| Formula | Symmetry | Theory | Mean distance from Si to its 4 nearest neighbours [Å] | Mean distance from Sn to its 4 nearest neighbours [Å] |
|---|---|---|---|---|
| Ge3Sn2SiN8 | Pm, no. 6 | GGA-PBEsol | 1.794 | 2.009 |